Calculated properties

Q: What does DD-PBE0 give for O interstitial in amorphous In-Ga-Zn-O (In:Ga:Zn = 2:1:1) (site where it relaxes to a peroxide ion in the 0 charge state, with one O coordinated to In at 2.12 and 2.22 Å and the other to Zn at 2.01 Å and In at 2.16 Å) (remark: a learned potential made the glass; not checked against measurements, and a related check on crystals missed; a single hole may be bound too weakly; one site in one model)?
A: The effective U parameter (correlation energy) is -0.81 eV.

Q: What does r2SCAN+rVV10 on rev-vdW-DF2 geometries give for an ordered monolayer of the sulfonic acid C12H26O3S (R-SO3H → RSO3* + ½ H2, R = dodecyl) on clean Ta(110) (5.21 × 10¹⁴ molecules/cm², 2 per cell) (remark: this kind of calculation missed its lab check; such changes were mostly too negative; its size may be too small, as electrons may leak into the layer)?
A: The change in work function after coating (Δφ) is -3.35 eV.